Simulation summary

When a neutral Zn vacancy (site 2 of 2) in Mg3Cd3Zn2S8 (No. 81) (periodic cell with 32 atoms) is calculated with WC, the net spin magnetization integrated over the cell is 2 μB and the highest spin magnetic moment among all atomic sites is 0.471 μB.

We ran vdW-DF3-opt2 on N substituting for B in AlB2-type ScB2 (P6/mmm) (1 in 16) and found that its D(E) averaged from about 0.4 eV below to about 0.4 eV above E_F is 0.282 states/eV per atom.

We ran DFT-r2SCAN on the (001) surface of In3Se2S2 (C2/m) (6.6 Å film) and found that its E_vac − E_F is 4.72 eV.

We ran DFT-PBEsol on a (110)-oriented surface of MgCN2 (No. 122) (15.8-Å-thick slab) (remark: doubtful: the cells may differ in a second way, such as a distortion that only some of them made, so their differences needn't come from the stated change) and found that its ionization potential (IP) is 6.35 eV.

When a Ba-on-Rb substitution in RbKCuAs (No. 11) (1 of 8 replaced) is calculated with DFT (LDA) (remark: doubtful: it includes the strain energy of another functional's geometry), the substitution energy E_sub is -0.01 eV.

We ran r2SCAN+SOC on a neutral Y-on-Ag antisite in SrY2Ag2Al7 (No. 12) (periodic cell with 36 atoms) and found that its D(E) averaged from about 0.4 eV below to about 0.4 eV above E_F is 0.388 states/eV per atom.

We ran DFT-r2SCAN on Mg2ZnS2Se (No. 36) and found that its hole effective mass (harmonic mean over directions) is 0.664 mₑ.

We ran DFT-PBEsol on Sn substituting for Ge in Ti3Ge (I4/mmm) (1 in 9) and found that its D(E) averaged from about 0.4 eV below to about 0.4 eV above E_F is 1.152 states/eV per atom.

We ran DFT-r2SCAN on In substituting for Cu in CuPN2 (I-42d) (1 in 8) and found that its calculated largest energy gap near the Fermi level is 0.902 eV and its calculated E_LUMO − E_HOMO is 0.184 eV.

We ran r2SCAN+rVV10+SOC on a (11-20)-oriented surface of MgZn4S4Te (No. 160) (7.9-Å-thick slab) and found that its CBM depth below vacuum is 3.30 eV.

When a (100)-oriented surface of NbSn2 (No. 139) (3.6-Å-thick slab) is calculated with DFT-HSE06, the E_vac − E_F is 4.33 eV.

We ran DFT-HSE06 on a (001)-oriented surface of ScHfAg (No. 62) (12.1-Å-thick slab) and found that its D(E) averaged from about 0.2 eV below to about 0.2 eV above E_F is 0.946 states/eV per atom.